Simulation summary

We ran r²SCAN ΔSCF on r²SCAN+rVV10 geometries on a C atom (bonded to 2 O and C) of intact adsorbed CF3COOH on (0001) face of ruthenium with 25% of its hcp hollows filled by oxygen in a 2×2 superstructure (coverage 0.99 per nm²) (remark: its lab check passed, but had no case like this) and found that its Fermi-referenced C 1s XPS binding energy calibrated to a single measured peak is 287.68 eV.
When a C atom (in C2H7HfO3; bonded to 3 H and O; one of 2 alike) of the adsorbed product of the step O-Hf(OMe)3* + H2O → O-Hf(OH)(OMe)2* + MeOH (earlier: Hf(OMe)4 monomer binds at O-H and loses OMe as MeOH) on α-cristobalite SiO2(101) with 4.9 single silanols per nm² (coverage 0.61 per nm²) is calculated with HSE06 ΔSCF on r²SCAN+rVV10 geometries (remark: its lab check passed, but had no case like this; the product may have lower forms), the C 1s BE (vs. E_vac of the adsorbate-free surface, one-point calibration to experiment) is 291.94 eV.
When a C atom (bonded to 2 H, O and C) of intact adsorbed EtOH on amorphous InGaZnO4 with 6.9 OH per nm² (coverage 0.86 per nm²) is calculated with r²SCAN ΔSCF on r²SCAN+rVV10 geometries (remark: its lab check passed, but had no case like this; one small patch, and a learned potential made the glass; the surface is metastable, as it has a lower form), the C 1s BE (vs. E_vac of the adsorbate-free surface, one-point calibration to experiment) is 291.14 eV.
When a C atom (in C10H14IrO4; bonded to O and 2 C; one of 4 alike) of the adsorbed product of the step Si-H* + Ir(acac)3 → Si-Ir(acac)2* + Hacac on Si(100)-(2×1):H with H–Si–Si–H dimers (coverage 0.85 per nm²) is calculated with r²SCAN ΔSCF on r²SCAN+rVV10 geometries (remark: its lab check passed, but had no case like this; the product may have lower forms; less sure, as electrons probably drifted into a level that the hole pulls down), the C 1s BE (vs. E_vac of the adsorbate-free surface, one-point calibration to experiment) is 291.33 eV.
When a C atom (bonded to H and 2 C; the 3rd highest in binding energy of 3 such; one of 6 alike) of gaseous triphenylbismuth (BiPh3) (isolated molecule) is calculated with RPBE ΔSCF on r²SCAN+rVV10 geometries (remark: its lab check passed, but lacked some of these elements), the vacuum-referenced C 1s core-level binding energy calibrated against one experimental peak is 289.59 eV and the ΔEB(C 1s) relative to C bound to 4 H in CH4(g) is -1.25 eV.
When a C atom (bonded to 3 H and C; C-C 1.52 Å) of intact adsorbed acetylacetone (enol) on bare β-Si3N4(0001) (coverage 0.67 per nm²) is calculated with PBEsol ΔSCF on r²SCAN+rVV10 geometries (remark: its lab check passed, but had no case like this; the surface is metastable, as it has a lower form; at best metastable, as a reacted form is lower), the C 1s BE (vs. E_vac of the adsorbate-free surface, one-point calibration to experiment) is 290.72 eV.
We ran PBEsol ΔSCF on r²SCAN+rVV10 geometries on a C atom (in C5O5W; bonded to O and W; one of 3 alike) of reacted W(CO)6 (split into C5O5W (on Co) and CO (on Co)) on pristine cobalt (0001) substrate (coverage 1.19 per nm²) (remark: its lab check passed, but had no case like this; other products may be lower) and found that its Fermi-referenced C 1s XPS binding energy calibrated to a single measured peak is 285.68 eV.
When a C atom (in C9H9O3Ru; bonded to 3 C and Ru; one of 2 alike) of the adsorbed product of the step Ru(dmbd)(CO)3 → C9H9O3Ru* + H* (Ru(dmbd)(CO)3 dissociates at a C-H bond of one of the diene's methyls; dmbd = 2,3-dimethylbutadiene) on pristine platinum (111) substrate (coverage 0.94 per nm²) is calculated with RPBE ΔSCF on r²SCAN+rVV10 geometries (remark: its lab check passed, but had no case like this; the program warned about the relaxation's electronic state; the product may have lower forms), the Fermi-referenced C 1s XPS binding energy calibrated to a single measured peak is 284.31 eV.
When a C atom (bonded to 3 H and O) of gaseous 1-methoxy-2-methyl-2-propanol (Hmmp) (isolated molecule) is calculated with RPBE ΔSCF on r²SCAN+rVV10 geometries, the vacuum-referenced C 1s core-level binding energy calibrated against one experimental peak is 292.21 eV and the ΔEB(C 1s) relative to C bound to 4 H in CH4(g) is 1.37 eV.
When a C atom (bonded to 2 H, C and S) of intact adsorbed EtSH on clean Si-Co-Si trilayer-terminated CoSi2(111) (coverage 0.91 per nm²) is calculated with PBEsol ΔSCF on r²SCAN+rVV10 geometries (remark: its lab check passed, but had no case like this), the Fermi-referenced C 1s XPS binding energy calibrated to a single measured peak is 284.90 eV.
When a C atom (in C5H13O2Si; bonded to 2 H, C and Si) of the adsorbed product of the step O-H* + Si(nPr)(OMe)3 → O-Si(nPr)(OMe)2* + MeOH on (-111)-oriented monoclinic HfO2 after surface hydroxylation (2.3 × 10¹⁴ terminal and 2.3 × 10¹⁴ bridging OH groups/cm²) (coverage 0.76 per nm²) is calculated with HSE06 ΔSCF on r²SCAN+rVV10 geometries (remark: its lab check passed, but had no case like this; the product may have lower forms), the C 1s BE (vs. E_vac of the adsorbate-free surface, one-point calibration to experiment) is 288.86 eV.
We ran HSE06 ΔSCF on r²SCAN+rVV10 geometries on a C atom (bonded to H and 2 C; C-C 1.34 to 1.46 Å; one of 2 alike) of gaseous 1,3-cyclohexadiene (chd) (isolated molecule) and found that its vacuum-referenced C 1s core-level binding energy calibrated against one experimental peak is 290.25 eV and its ΔEB(C 1s) relative to C bound to 4 H in CH4(g) is -0.59 eV.